monoclinic Cd$_{4}$SSe$_{3}$ (010) (space group Cm) (8.5 Å slab) was studied in PET-OMAD-S (machine-learned potential), where its surface energy equals 0.31 J/m². Within GGA-PBE, tetragonal In$_{5}$P$_{3}$As$_{2}$ (100) (space group I$\bar{4}$m2) (4.3 Å slab) is found to have a mean distance to the nearest neighbour of 2.548 Å, a distance between the film's outermost nuclei of 3.102 Å and a shortest distance between two atoms of 2.505 Å. Within GGA-PBEsol, hexagonal TaSiC$_{2}$ (11$\bar{2}$0) (space group P6$_{3}$mc) (6.4 Å slab) is found to have a surface energy of 2.05 J/m². As measured, Al (Fm-3m) has a bulk modulus of 75.2 GPa. Within PBE+D3(BJ), fcc aluminum is found to have a bulk modulus of 85 GPa. Within MS2, beta-silicon nitride (0001) (5.9 Å slab) is found to have an ionization potential of 6.25 eV. Within PBE+D3(BJ), an atomically thin sheet of gamma-indium(III) sulfide (space group P$\bar{3}$m1) (1 layer thick) is found to have a mean distance to the nearest neighbour of 2.583 Å, a height between the outermost atoms of 6.047 Å and a lattice constant a of 3.801 Å. The $\mathrm{Sb_{Ti}}$ defect (next to 3 S and 3 Se) in trigonal Ti$_{4}$S$_{2}$Se$_{3}$Te$_{3}$ (space group P3m1) (6.25% Sb-doped) was studied in r2SCAN+rVV10, where its lattice constant a equals 3.572 Å, its lattice constant c equals 26.00 Å, its mean distance from the doped site to its 6 nearest neighbours equals 2.736 Å and its change in volume per atom equals 1.346 %. Within DFT-LDA, the $\mathrm{V_{Sb}}$ (q = 0) defect (site 6 of 6) in monoclinic InGa$_{4}$Al$_{3}$Sb$_{6}$As$_{2}$ (space group Pm) (32-atom supercell, elemental reference states) (remark: doubtful: it includes the strain energy of another functional's geometry) is found to have a formation energy of 3.01 eV. Within GGA-PBEsol, tetragonal CdHg$_{2}$ZnTe$_{4}$ (space group I$\bar{4}$) is found to have a lattice constant a of 6.395 Å and a lattice constant c of 12.76 Å. An atomically thin sheet of monoclinic HfPtS$_{4}$ (space group C2/m) (2-layer slab) was studied in r2SCAN+D3(BJ), where its mean distance to the nearest neighbour equals 2.424 Å, its height between the outermost atoms equals 8.933 Å and its mean spacing of the layers equals 5.795 Å. The $\mathrm{Li_{i}}$ (q = 0) defect in tetragonal Na$_{2}$HgO$_{2}$ (space group I4/mmm) (25-atom supercell, elemental reference states) was studied in GGA-PBE, where its formation energy equals -0.28 eV. Within r2SCAN meta-GGA, tetragonal ThRu$_{2}$Ge$_{2}$ (100) (space group I4/mmm) (4.2 Å slab) is found to have a mean distance to the nearest neighbour of 2.512 Å, a distance between the film's outermost nuclei of 3.154 Å and a shortest distance between two atoms of 2.499 Å. monoclinic Na$_{6}$Mn$_{2}$C$_{2}$AsPO$_{14}$ (space group Pm) was studied in GGA-PBE (remark: doubtful: it includes the strain energy of another functional's geometry), where its energy of mixing from Na3MnCPO7 and Na3MnCAsO7 in the P21/m structure equals 2.078 meV/atom. Within AM05, tetragonal chromium niobate (100) (space group I$\bar{4}$m2) (7.7 Å slab) is found to have a net magnetic moment of 0.50 μB per atom. Within GGA-PBE, gamma-TiAl (space group P4/mmm) is found to have a density of states within about 0.2 eV of the Fermi level of 0.896 states/eV per atom and a mean Fermi velocity of 3.696 10⁵ m/s. The $\mathrm{V_{Ge}}$ (q = 0) defect (6-fold site) in rhombohedral Ge$_{5}$SiN$_{8}$ (space group R$\bar{3}$m) (28-atom supercell, elemental reference states) was studied in DFT-LDA (remark: doubtful: it includes the strain energy of another functional's geometry), where its formation energy equals 7.89 eV.